First-principles data

| crystal | symmetry | functional | result |
|---|---|---|---|
| C10H12Br6N4O | Fdd2 | r²SCAN with spin–orbit coupling | valence spin splitting 26 meV; conduction spin splitting 0.00 meV |
| BaSr2MgSe4 | Cmcm | HSE06 hybrid DFT | calculated band gap 2.80 eV |